Simulation summary

crystal & theory & relative energy (starting structure = 0) [eV] \\
\hline
Si: the Si(001) surface with 2 Sn and 1 H added, structure 9cb0a8 & DFT (r2SCAN) & -0.40 \\